{"compound": "Al5NAs3Sb", "space_group": "Cm", "system": "Te substituting for As (site 1 of 3), 1 in 18", "method": "MACE-MPA-0 (machine-learned potential)", "substitution energy E_sub [eV]": 0.15}
{"compound": "(111) Ni3Sb surface", "space_group": "Pm-3m, cubic", "system": "t_film = 4.2 Å", "method": "PBEsol+DMFT", "largest paramagnetic-state d-shell local moment at long times [Bohr magnetons]": 0.189, "maximum equal-time d-shell moment [Bohr magnetons]": 0.997}